{"compound": "the reaction Mo(C6H6)2(g) + 6 N2H4(g) → Mo(s) + 12 HCN(g) + 12 H2(g)", "method": "ωB97M-V with measured sublimation enthalpies", "remark": "this method missed its lab check", "heat of reaction at 298 K (ΔH) [eV]": 8.27}